First-principles data

Task: estimate the DFT (r2SCAN) result for InBaNaTeO6 in P-6c2.
Answer: total magnetic moment per atom 0.0 Bohr magnetons per atom

Q: What does r2SCAN+U give for GaFe3O6 in Pna2_1?
A: The total magnetic moment per atom is 0.5 Bohr magnetons per atom.

Task: estimate the r2SCAN+rVV10 result for Cu3SnO5 in P1.
Answer: total magnetic moment per atom 0.0 Bohr magnetons per atom

Task: estimate the HSE06+D3 result for V2MoO7 in P-1.
Answer: total magnetic moment per atom 0.0 Bohr magnetons per atom